DFT results

| formula | symmetry | case | method | result |
|---|---|---|---|---|
| ordered Ga0.5Al0.5P | No. 115 | +2.4% equibiaxial strain in (110), other strain components zero | GFN1-xTB (tight binding) | strain-induced change in total energy 11.58 meV per atom; half-trace of the in-plane stress tensor (compression negative) 3.343 GPa |
| WBC | P-6m2 | - | PET-OMat-S (machine-learned potential) | softest optical mode frequency at q = 0 (negative if unstable) -252.3 1/cm |
| TaNb2N3 (tantalum niobium nitride) | No. 164 | P = 10 GPa | r²SCAN | near-Fermi-level density of states (DOS, window half-width ≈ 0.2 eV) 0.418 states/eV per atom |
| Hg3Sn2Se2Te3 | No. 107 | P = 2 GPa | r²SCAN | near-Fermi-level density of states (DOS, window half-width ≈ 0.2 eV) 0.328 states/eV per atom |